{"formula": "H2(ads) on (Al,Ir)-terminated IrAl(110) with N(CH3)2(ads) already present at 2.9 nm⁻²", "case": "in-plane cell area 1.02 nm²", "xc": "rev-vdW-DF2", "H–H bond distance in the adsorbate [Å]": 0.75}
{"formula": "H2(ads) on NiSi2(111) with Si termination and a precoverage of 15.6 Si/nm²", "case": "in-plane cell area 1.15 nm²", "xc": "rev-vdW-DF2", "H–H bond distance in the adsorbate [Å]": 0.75}